Computed values

compound, space group, functional, result
Sn2CdO2I2, "C2/m, no. 12", vdW-DF-cx, G_Hill 17.98 GPa; Young's modulus E in the Hill approximation 46.16 GPa; Poisson's ratio from the Hill-averaged bulk and shear moduli 0.284
Mo3Mn2, P4/mmm, SevenNet-l3i5 (machine-learned potential), G_Hill 76.97 GPa; Young's modulus E in the Hill approximation 203.9 GPa; stiffness matrix element C11 272.0 GPa; stiffness matrix element C12 154.0 GPa; stiffness matrix element C13 164.9 GPa; stiffness matrix element C33 236.5 GPa
Sn3PtS7Te, "R3m, no. 160", MACE-MPA-0 (machine-learned potential), G_Hill 21.66 GPa; Young's modulus E in the Hill approximation 54.68 GPa; stiffness matrix element C11 62.72 GPa; stiffness matrix element C12 21.33 GPa; stiffness matrix element C13 22.52 GPa; stiffness matrix element C33 92.12 GPa
BaSrAu2Sn, Cm, PET-MAD-S 1.6 (machine-learned potential), G_Hill 16.77 GPa; Young's modulus E in the Hill approximation 44.83 GPa; highest Γ-point phonon frequency of the simulation cell 126.9 cm-1; energy relative to the Imm2 ordering with 100% unlike pairs -2.675 meV per atom; Poisson's ratio from the Hill-averaged bulk and shear moduli 0.336; polycrystalline longitudinal elastic wave velocity v_l 2.833 km/s